Calculated properties

scandium(III) sulfide in No. 164, 2D slab, number of layers: 3 by evGW0@r2SCAN => computed bandgap energy 3.60 eV; vs measured: bulk Sc2S3 (Fddd): band gap 2.8 eV